Calculated properties

1. amorphous SiO2 with 2.1 OSiMe3 and 2.1 OH per nm², etch step (*O)3Si(OSi(CH3)3) + HCl(g) → (*O)3SiCl + Si(CH3)3(OH)(g) (HCl replacing OSi(CH3)3), at the Si that starts bonded to O at 1.59, O at 1.61, O at 1.65 and O at 1.65 Å, whose 1.59 Å bond breaks, 1.45 nm² cell: RPBE//r²SCAN+rVV10 (remark: not checked against measurements; one patch of a glass that a learned potential made; one site of one small amorphous model) initial-state adsorption energy E_ad (negative for binding) -0.15 eV, energy of the separated products relative to the separated reactants -0.01 eV, final-state energy relative to the separated reactants (products still adsorbed) 0.84 eV, E_des of the gaseous product -0.85 eV
2. silicon (100) surface in the 2×1 reconstruction with one iodine atom at each end of every dimer, etch step (*Si)2(*SiI)SiI + HF(g) → (*Si)2SiIF + *SiHI (HF breaking the Si-Si dimer bond), periodic slab with a lateral area of 1.18 nm²: r²SCAN+rVV10 (remark: not checked against measurements; includes the strain of a crowded layer) initial-state adsorption energy E_ad (negative for binding) -0.24 eV, reaction energy from separated reactants to product 0.21 eV